Calculated properties

A chromium substitutional on niobium in tetragonal potassium niobium oxide (16.7% Cr-doped) was studied in PBEsol, where its total magnetic moment per cell equals 1 μ_B and its maximum spin magnetic moment on a single atom equals 0.890 μ_B.